An In atom (bonded to 6 O; 3.47 Å from the defect) at interstitial H (charge +1; as a hydroxyl; nearest metals Ga at 2.3 Å, Zn at 2.5 Å, Zn at 2.7 Å, In at 2.8 Å and In at 3.5 Å) in a-InGaZnO₄ (cooling rate 270 K/ps) was studied in HSE06 on r2SCAN geometries (remark: such values missed their lab check, which had only other elements; a learned potential made the glass; includes a lasting rearrangement of the glass), where its ¹¹⁵In NMR quadrupolar coupling parameter C_Q equals 213 MHz. Within r2SCAN with semicore states, an O atom (bonded to 1 In and 3 Zn at 2.02 to 2.17 Å) (the lower in coupling of 2 such) in amorphous In-Zn oxide (In:Zn = 1:3) (defect-free, quenched sample 4) (remark: such values missed their lab check; a learned potential made the glass) is found to have a ¹⁷O quadrupole coupling constant (C_Q) of -0.56 MHz. Within RPBE//rev-vdW-DF2, the reaction cyclo[C(CH3)(NCH3)N(CH3)Si]* → SiC(CH3)(NCH3)2* on Ir(111) (remark: not checked against measurements) is found to have an energy change of the surface reaction, each species adsorbed on its own of 2.39 eV. Within r2SCAN+rVV10, the etch step CCl4(g) → CCl3 (on 2 Ta) + Cl (on 1 Ta), where the CCl3 is held only through its Cl, with no bond from its C to the surface (CCl4 breaking its C-Cl bond) on bare cubic TaN(100), distorted (surface unit cell of 1.54 nm²) (remark: a far lower form of the product probably exists; its electronic state is in doubt; the ideal slab's distortion is peculiar to this cell) is found to have a reaction ZPE change, ΔZPE_rxn (product minus separated reactants) of -0.03 eV. the dissociation of adsorbed CH₃C(CH₂)N into adsorbed CH₃C(CH)N and H on the Co/Si-terminated CoSi(100) surface was studied in harmonic transition-state theory on optB88-vdW//rev-vdW-DF2 (remark: the same calculation in rev-vdW-DF2 missed its lab check on barriers), where its log10(k_f/s⁻¹) at 200 °C equals 6.8, its log10(k_f/s⁻¹) at 300 °C equals 7.9, its log10(k_f/s⁻¹) at 400 °C equals 8.6 and its log₁₀(k_−1/s⁻¹), reverse step, per site with θ = 1 for each reacting adsorbate, T = 300 °C equals 9.1. a shorted capacitor of polar (Pca21) Hf0.5Zr0.5O2 (111) between Ru(0001) electrodes (6 cation planes thick, ordered alloy, hcp Ru strained to fit the film, abrupt single-domain model, polarization counted from cubic fluorite, with Nb in place of all the outermost cations and 1/2 O added for each outermost cation at its top interface) was studied in RPBE on r2SCAN+rVV10 geometries (remark: not checked against measurements), where its interface-averaged electron Schottky barrier in the up-polarized state minus that in the down-polarized state equals 0.11 eV and its energy of the up-polarized state relative to the down-polarized state equals 0.09 J/m^2. interstitial oxygen in amorphous indium gallium zinc oxide (In:Ga:Zn = 3:1:2) (site whose q = 0 optimized structure is a peroxide, cation distances 1.92 Å (Ga) and 1.98 Å (Zn) for one O, 2.02 and 2.09 Å (both Ga) for the other) was studied in DD-PBE0 (remark: a learned potential made the glass; not checked against measurements, and a related check on crystals missed; one site in one model), where its E_c − ε(0/2-) equals 0.91 eV and its ε(0/2-) − E_v equals 2.03 eV. CH₃CH(CH₂)CH₃_ad → CH₃CH(CH)CH₃_ad + H_ad on Al-terminated γ-TiAl (110) was studied in harmonic transition-state theory on optB88-vdW//rev-vdW-DF2 (remark: the same calculation in rev-vdW-DF2 missed its lab check on barriers), where its log10(k_f/s⁻¹) at 200 °C equals 4.3, its log10(k_f/s⁻¹) at 300 °C equals 5.7, its log10(k_f/s⁻¹) at 400 °C equals 6.6 and its log₁₀(k_−1/s⁻¹), reverse step, per site with θ = 1 for each reacting adsorbate, T = 300 °C equals 2.1. single Al atom on unsupported 1H-phase WS₂ monolayer with a pore left by removing one W and its full shell of six S was studied in rev-vdW-DF2 on r2SCAN+rVV10 geometries (remark: the same calculation in r2SCAN+rVV10 missed its lab check; the empty opening is metastable), where its E_b at the lowest-energy site, relative to the free atom (positive = bound) equals 6.93 eV and its ΔE_min (ref. adatom on pristine sheet) equals -5.89 eV. Within scalar-relativistic PBE0, an isolated neutral Ca–Nb atom pair (lowest electronic state found, head-on collision, vs. center-of-mass energy) (remark: not checked against measurements) is found to have a classical turning point at 1 eV of 2.047 angstrom, a classical turning point at 3 eV of 1.847 angstrom, a classical turning point at 10 eV of 1.586 angstrom, a classical turning point at 30 eV of 1.337 angstrom, a classical turning point at 100 eV of 1.051 angstrom and a classical turning point at 300 eV of 0.811 angstrom. OH-covered m-HfO₂(001) with 7.6 nm⁻² bridge-bonded OH, after one-for-one Br-for-OH exchange of 3.8 OH nm⁻² (surface unit cell of 1.05 nm²) was studied in rev-vdW-DF2//r2SCAN+rVV10, where its vacuum level offset between the modified and unmodified surfaces (modified minus unmodified), referenced to the bulk-like region of the slab equals 1.00 eV. Within DFT (r2SCAN), Cu substituting for Ru at the Σ3 (111)[1-10] symmetric tilt grain boundary in CsCl-type RuAl (one solute atom per 0.62 nm²) (remark: not checked against measurements; the fracture surfaces are metastable) is found to have a Rice-Wang embrittlement energy per solute atom, signed negative for embrittlers and positive for cohesion enhancers, solute at its lowest-energy site on either fracture surface of -1.40 eV, a change in work of separation per unit area (solute at its most stable site on either fracture surface) of -0.36 J/m^2 and an E_seg^FS (substitutional in bulk RuAl → lowest-energy site on either fracture surface, negative = bound) of -1.23 eV. Within rev-vdW-DF2//r2SCAN+rVV10, atomic H adsorbed on 4H-SiC(0001), with one H on each top Si atom (at an adsorbate coverage of 1.02 per square nanometre) (remark: not checked against measurements; at best metastable, as a reacted form is lower in r2SCAN+rVV10; a bond of the surface opens) is found to have an adsorption energy (negative if bound) of -0.26 eV and an adsorption energy using one-half the total energy of free H₂ as the zero of 2.17 eV. An H atom (neighbours Zn at 1.86 Å (which has 4 O), Ga at 1.94 Å (4 O), Ga at 2.19 Å (4 O); nearest O at 2.13 and 2.16 Å) with the most spin in its sphere at interstitial H (charge 0; as H on metal; nearest metals Zn at 1.9 Å, Ga at 1.9 Å, Ga at 2.2 Å, Ga at 2.9 Å and Zn at 2.9 Å) in Ga-Zn-O in the amorphous phase (Ga:Zn at. ratio 5:1) was studied in DFT (r2SCAN) (remark: a learned potential made the glass; this form is never the stable one in HSE06), where its ¹H isotropic hyperfine parameter a equals 1068 MHz, its ¹H hyperfine interaction along the principal axis of weakest coupling equals 1062 MHz, its ¹H A-tensor principal value (middle by absolute value) equals 1066 MHz and its ¹H HFCC (largest-magnitude principal component) equals 1075 MHz. Within vdW-DF2, SiH₃/H(1 ML, fcc)/Ru(0001) (undissociated, 0.99 molecules/nm²) (remark: a bond of the surface opens) is found to have a shortest H_ads–Ru_surf bond distance of 1.72 angstrom. Within PBEsol on rescaled r2SCAN geometries, a neutral Si vacancy in NiSi (Pnma) (removed Si referred to the pure element) (remark: not checked against measurements) is found to have an E_f of 2.12 eV.